With DFT (PBEsol), we obtain for monoclinic BiAlPAs [Cc] a density of 5.889 g/cm³, a mean distance to the nearest neighbour of 2.469 Å, a lattice constant a of 8.001 Å, a lattice constant b of 10.15 Å, a lattice constant c of 6.199 Å and a β of the conventional cell of 130.0 °.
Calculations on trigonal IrAl [P3m1] with DFT (r2SCAN) yield a density of 12.71 g/cm³, a mean distance to the nearest neighbour of 2.535 Å, a lattice constant a of 2.826 Å, a lattice constant c of 12.42 Å and a mean distance from the Ir site to its 12 nearest neighbours of 2.736 Å. When IrAl (Pm-3m) is measured, the density is 13.709 g/cm³ (X-ray).
With DFT (r2SCAN), we obtain for HgScAu2Si2 [P-6m2] a density of 10.42 g/cm³, a mean distance to the nearest neighbour of 2.630 Å, a lattice constant a of 4.227 Å, a lattice constant c of 7.163 Å and a mean distance from the Hg site to its 14 nearest neighbours of 3.217 Å.
With hybrid DFT (HSE06), we obtain for monoclinic Zn<sub>3</sub>CdSeS<sub>2</sub>Te [Cm] a density of 4.949 g/cm³, a mean distance to the nearest neighbour of 2.421 Å, a lattice constant a of 15.16 Å, a lattice constant b of 4.088 Å, a lattice constant c of 7.093 Å and a β of the conventional cell of 117.9 °.